We ran r2SCAN on BaCaPtGa (Amm2) and found that its average QTAIM atomic volume of Ba is 31.5 Å^3, its average QTAIM atomic volume of Ca is 17.8 Å^3, its average QTAIM atomic volume of Pt is 38.9 Å^3 and its average QTAIM atomic volume of Ga is 32.3 Å^3.
We ran r2SCAN on CoZnGe (P42/mmc) and found that its average QTAIM atomic volume of Co is 11.9 Å^3, its average QTAIM atomic volume of Zn is 13.2 Å^3 and its average QTAIM atomic volume of Ge is 18.0 Å^3.
When La8Cu2In (C2/m) is calculated with r2SCAN, the average QTAIM atomic volume of La is 30.2 Å^3, the average QTAIM atomic volume of Cu is 28.6 Å^3 and the average QTAIM atomic volume of In is 41.8 Å^3.
When SrScPO (Pmc21) is calculated with r2SCAN, the average QTAIM atomic volume of Sr is 20.2 Å^3, the average QTAIM atomic volume of Sc is 11.4 Å^3, the average QTAIM atomic volume of P is 44.9 Å^3 and the average QTAIM atomic volume of O is 18.5 Å^3.
We ran r2SCAN on U5Re3C8 (P4/mbm) and found that its average QTAIM atomic volume of U is 16.5 Å^3, its average QTAIM atomic volume of Re is 14.4 Å^3 and its average QTAIM atomic volume of C is 11.0 Å^3.
We ran r²SCAN+rVV10 on In2Te3 (Imm2) and found that its average QTAIM atomic volume of In is 24.6 Å^3 and its average QTAIM atomic volume of Te is 43.6 Å^3.
We ran r2SCAN on TaNbNiRh (P4mm) and found that its average QTAIM atomic volume of Ta is 15.3 Å^3, its average QTAIM atomic volume of Nb is 14.6 Å^3, its average QTAIM atomic volume of Ni is 13.3 Å^3 and its average QTAIM atomic volume of Rh is 17.4 Å^3.
When Rb2Cu2NiCl6 (P-1) is calculated with r²SCAN+U+rVV10, the average QTAIM atomic volume of Rb is 27.4 Å^3, the average QTAIM atomic volume of Cu is 15.3 Å^3, the average QTAIM atomic volume of Ni is 10.2 Å^3 and the average QTAIM atomic volume of Cl is 28.2 Å^3.
When Ta6MnFe5 (Immm) is calculated with r2SCAN, the average QTAIM atomic volume of Ta is 14.6 Å^3, the average QTAIM atomic volume of Mn is 14.0 Å^3 and the average QTAIM atomic volume of Fe is 14.0 Å^3.
When Sc3AuZn (Cmcm) is calculated with r2SCAN, the average QTAIM atomic volume of Sc is 14.0 Å^3, the average QTAIM atomic volume of Au is 32.3 Å^3 and the average QTAIM atomic volume of Zn is 24.2 Å^3.
When Ti8CN3 (C2/m) is calculated with r2SCAN, the average QTAIM atomic volume of Ti is 12.9 Å^3, the average QTAIM atomic volume of C is 13.0 Å^3 and the average QTAIM atomic volume of N is 11.4 Å^3.
When sorensenite (Na4Be2SnSi6O18·2H2O) is calculated with r2SCAN, the average QTAIM atomic volume of Na is 8.9 Å^3, the average QTAIM atomic volume of Be is 1.3 Å^3, the average QTAIM atomic volume of Sn is 9.6 Å^3, the average QTAIM atomic volume of H is 1.8 Å^3, the average QTAIM atomic volume of Si is 2.8 Å^3 and the average QTAIM atomic volume of O is 16.8 Å^3.
We ran r2SCAN on wurtzite BeSe and found that its average QTAIM atomic volume of Be is 2.3 Å^3 and its average QTAIM atomic volume of Se is 32.1 Å^3.
When BaNi2In2 (P4/nmm) is calculated with r2SCAN, the average QTAIM atomic volume of Ba is 25.9 Å^3, the average QTAIM atomic volume of Ni is 19.3 Å^3 and the average QTAIM atomic volume of In is 23.8 Å^3.
When PrAuGe (P63mc) is calculated with r2SCAN, the average QTAIM atomic volume of Pr is 20.7 Å^3, the average QTAIM atomic volume of Au is 26.4 Å^3 and the average QTAIM atomic volume of Ge is 22.5 Å^3.
We ran r²SCAN+U on Li3CuFe2O6 (C2/m) and found that its average QTAIM atomic volume of Li is 3.0 Å^3, its average QTAIM atomic volume of Cu is 7.7 Å^3, its average QTAIM atomic volume of Fe is 7.3 Å^3 and its average QTAIM atomic volume of O is 12.7 Å^3.
We ran r2SCAN on La5Pd2Au5 (C2/m) and found that its average QTAIM atomic volume of La is 22.6 Å^3, its average QTAIM atomic volume of Pd is 22.7 Å^3 and its average QTAIM atomic volume of Au is 29.9 Å^3.
When SrLa3Cu2O8 (Amm2) is calculated with r2SCAN, the average QTAIM atomic volume of Sr is 15.8 Å^3, the average QTAIM atomic volume of La is 17.9 Å^3, the average QTAIM atomic volume of Cu is 7.7 Å^3 and the average QTAIM atomic volume of O is 12.7 Å^3.
When V5Mo3 (Cmmm) is calculated with r2SCAN, the average QTAIM atomic volume of V is 11.9 Å^3 and the average QTAIM atomic volume of Mo is 17.7 Å^3.
We ran r2SCAN on IrPtZn4Ge2 (P-6m2) and found that its average QTAIM atomic volume of Ir is 20.9 Å^3, its average QTAIM atomic volume of Pt is 21.1 Å^3, its average QTAIM atomic volume of Zn is 12.8 Å^3 and its average QTAIM atomic volume of Ge is 15.8 Å^3.
When Na3AcBi2S6 (C2/m) is calculated with r²SCAN+rVV10, the average QTAIM atomic volume of Na is 9.5 Å^3, the average QTAIM atomic volume of Bi is 21.9 Å^3, the average QTAIM atomic volume of Ac is 24.3 Å^3 and the average QTAIM atomic volume of S is 33.1 Å^3.
When Pb6O4(BO3)(NO3) (Pmmn) is calculated with r²SCAN+rVV10, the average QTAIM atomic volume of Pb is 24.7 Å^3, the average QTAIM atomic volume of B is 1.8 Å^3, the average QTAIM atomic volume of N is 5.6 Å^3 and the average QTAIM atomic volume of O is 14.7 Å^3.
When Ba2BiV3O11 (P21/c) is calculated with r2SCAN, the average QTAIM atomic volume of Ba is 24.1 Å^3, the average QTAIM atomic volume of Bi is 17.4 Å^3, the average QTAIM atomic volume of V is 7.6 Å^3 and the average QTAIM atomic volume of O is 15.9 Å^3.
When Ba3Ag3Al (C2/m) is calculated with r2SCAN, the average QTAIM atomic volume of Ba is 33.2 Å^3, the average QTAIM atomic volume of Ag is 37.5 Å^3 and the average QTAIM atomic volume of Al is 21.3 Å^3.